First-principles data

When the Si/a-Al2O3 interface is calculated with r²SCAN (remark: a learned potential made the glass; this method failed its lab check), the insulator mass density ρ is 3.015 g/cc and the relative permittivity of the insulating film at optical frequencies is 2.713.